Calculated properties

HSE06 predicts that PtLa2Se in P4/mmm has a calculated band gap E_g of 0.00 eV.
HSE06 gives Ni5Pt in Cmmm (fixed CoNi5 cell) a calculated band gap E_g of 0.00 eV.
QSGW predicts that MgLiRbSe2 in I-4m2 has a calculated band gap E_g of 4.75 eV.
AM05 gives Sr2NaO2Br in R-3m a calculated band gap E_g of 2.22 eV.
r2SCAN-L predicts that AuPd4La in Cmmm has a calculated band gap E_g of 0.00 eV.
HSE12 gives Ge3Si in R3m ((0001)-plane biaxial strain: +2%, cell clamped out of plane) a calculated band gap E_g of 0.94 eV.
HSE06 gives Sn2Cd2S3Se in R3m (fixed Pb2Sn2S3Se cell) a calculated band gap E_g of 0.88 eV.
HSE06 predicts that AlCsTe2 in Ama2 has a calculated band gap E_g of 2.74 eV.